DFT results

ordered Hf0.5Zr0.5NbO4 (Pm); MACE-MPA-0 (machine-learned potential) (remark: without LO-TO splitting); highest phonon wavenumber at q = 0 (without LO–TO splitting): 573 cm-1